Simulation summary

SiMe3(OEt) adsorbed on α-cristobalite SiO2(101) with 4.9 single silanols per nm² (molecularly adsorbed at 0.61 per nm²) was studied in ωB97M-V//r2SCAN+rVV10 (remark: the same calculation in r2SCAN+rVV10 missed its lab check), where its energy of adsorption, negative when adsorption is favorable equals -0.88 eV.
adsorbed SiF4 on hydroxylated alpha-Al2O3(0001), 15.3 bridging OH/nm² (molecularly adsorbed at 0.73 per nm²) was studied in ωB97M-V//r2SCAN+rVV10 (remark: not checked against measurements; a bond of the surface opens), where its energy of adsorption, negative when adsorption is favorable equals -0.74 eV.
CF4 adsorbed on Si(110), with one H on each top Si atom (coverage 0.80 per nm², intact) was studied in r2SCAN+rVV10 (remark: not checked against measurements), where its energy of adsorption, negative when adsorption is favorable equals -0.15 eV.
Within RPBE-D3//r2SCAN+rVV10, adsorption system of SiH3(NiPr2) on hydroxylated HfO2(-111) (monoclinic phase), 2.3 terminal and 2.3 bridging OH nm^-2 (molecularly adsorbed at 0.76 per nm²) (remark: not checked against measurements) is found to have an energy of adsorption, negative when adsorption is favorable of -0.67 eV.
HI adsorbed on Ru(0001), with a full layer of H in fcc hollows (coverage 0.99 per nm², intact) was studied in r2SCAN+rVV10 (remark: not checked against measurements), where its energy of adsorption, negative when adsorption is favorable equals -0.26 eV.